First-principles data

Formula; Space group; System; Method; Remark; Result
SmCuHg; P63/mmc, hexagonal; -; r2SCAN; -; formation energy -0.38 eV/atom
LaInGa2O6; Pmc21, orthorhombic; -; r2SCAN; -; "density 7.21 g/cm³; energy above competing phases 89 meV/atom; cohesive energy 5.30 eV/atom"
BaMg2Sc2N4; P4/m, tetragonal; -; r2SCAN; -; formation energy -1.39 eV/atom
LaSc2NbS6; P-1; -; r²SCAN+rVV10; -; formation energy -1.97 eV/atom
K2Sr3Si8; P-43m, cubic; -; r2SCAN; -; formation energy -0.20 eV/atom
Cu3Ni4O7; P1; -; r²SCAN+U; -; bulk modulus 183 GPa
HfSbSiSe6; C2/m; -; r²SCAN+rVV10; -; formation energy -0.71 eV/atom
ScGaTiO5; Pnma, orthorhombic; spin polarisation off; r²SCAN+U; -; density 4.27 g/cm³
Ba2Sm2Mn4O11; Ibam; -; r2SCAN; -; "largest altermagnetic splitting 0.02 eV; mean altermagnetic splitting 0.003 eV; lead of the best altermagnetic order over the best other 3.8 meV per magnetic atom"
Ni2FeF7; P-1; -; r²SCAN+U; -; formation energy -2.43 eV/atom
TiPt6Cu5; Cmmm; -; r2SCAN; -; "shear modulus 76 GPa; Young's modulus 205 GPa"
Hf2VN4; P-1, triclinic; -; r2SCAN; the magnetic order is undecided; "largest atomic moment 0.68 μB; magnetisation 0.00 T; size of the spin polarisation at Fermi level 0.00 %; lead of parallel spins over the best other order -3 meV per magnetic atom"
V2NiPtSi2; Pmn21, orthorhombic; -; r2SCAN; -; net magnetic moment 0.00 μB/atom
Ni7Fe22O40; P-1, triclinic; -; r²SCAN+U; -; energy above competing phases 11 meV/atom
Ba3ZrO5; P4/nmm, tetragonal; -; r2SCAN; -; theoretical band gap 2.20 eV
FeO; P21/c, monoclinic; -; r²SCAN+U; -; theoretical least direct gap 0.95 eV